Compound, Symmetry, System, Functional, Remark, Result
Sn3Pd12Ca, "P4/mmm, no. 123", "Au-for-Pd substitution (site 2 of 5), 4.17% Au substitution", DFT-r2SCAN, -, density of states within about 0.4 eV of the Fermi level 0.402 states/eV per atom
scheelite-type TcCsO4, "I41/a, no. 88", "(001)-oriented surface, d_slab = 13.9 Å", DFT (LDA), -, calculated smallest direct gap 3.674 eV
PdTa3, "Cmmm, no. 65", "(010)-oriented surface, d_slab = 11.0 Å", DFT-r2SCAN, -, surface energy 2.46 J/m2
Al3CuNiPdZr3, "P-6, no. 174", "neutral Ni antisite on the Zr site, 27-atom simulation cell, with respect to the elemental phases", PET-OMat-S (machine-learned potential), -, formation energy 1.64 eV
Ag3Zr2, "I4/mmm, no. 139", "(110)-oriented surface, d_slab = 9.5 Å", HSE03, -, density of states within about 0.2 eV of the Fermi level 0.639 states/eV per atom
RhPdSrGe2, "P4/nmm, no. 129", -, r2SCAN+D3(BJ)-ATM, -, density of states within about 0.4 eV of the Fermi level 0.411 states/eV per atom
HgZn5Te6, P-4m2, "neutral Zn vacancy (site 2 of 3), 24-atom cell, from the pure elements", DFT-HSE06, doubtful: it includes the strain energy of another functional's geometry, formation energy 3.17 eV
ZrNb2C3, Immm, "(010) surface, 4.5 Å film", DFT-HSE06, -, work function 3.09 eV